DFT results

Compound	Theory	Shortest bond from adsorbate C to surface Ir [Å]	Shortest bond from adsorbate O to surface Ir [Å]	Longest C-C bond length within the adsorbate [Å]	C-O bond length within the adsorbate [Å]
CH3CHC(O)CHCHCHCH adsorbed on Ir(111)	rev-vdW-DF2	2.01	2.09	1.51	1.31